| compound | symmetry | case | theory | E_strained − E_unstrained [meV atom⁻¹] | half-trace of the in-plane stress tensor (compression negative) [GPa] |
|---|---|---|---|---|---|
| chalcopyrite copper indium sulfide | I-42d, no. 122 | (001) plane strained biaxially by +2%, remaining dimensions unchanged | GGA-PBE | 6.438 | 2.531 |